Computed values

formula	case	functional	remark	axial ⁹¹Zr hyperfine coupling b (A∥ = a + 2b) [MHz]
m-ZrO$_2$	complex of a substitutional Ge impurity at the Zr site and a substitutional Ta impurity at the Zr site, charge 0, spin 1/2, about C1 symmetry, nucleus: Zr with 7 O at 2.05 to 2.28 Å, 3.65 Å from the atom with the most spin	r²SCAN on HSE06 geometries	hardly checked against measurements for such a metal; this charge is never the stable one; the isotropic part lacks core polarization; in a test radical the isotropic part was over 25% off the all-electron value	-1.38